BPSG with an atomic ratio B:P:Si = 3:2:14 (modeled as Si28B6P4O75), reaction P-O + HF → P-F + H-O of one molecule with one P-O bond, one typical site, d(P–O) = 1.56 Å, ∠P–O–Si = 134°, attacked P coordination 4 O, leaving O coordination 1 P + 1 Si by rev-vdW-DF2 on r2SCAN+rVV10 geometries (remark: barely checked against measurements; the glass is a bond-switching model; probably about 0.2 eV too low, to judge by coupled cluster on molecules; the highest of 2 saddles; the H passes by way of another atom; a higher saddle may lie on the way) -> energy of the transition state with respect to the separated reactants (free molecule and glass) 0.98 eV, activation energy relative to the molecule's lowest-energy state next to the bond 1.43 eV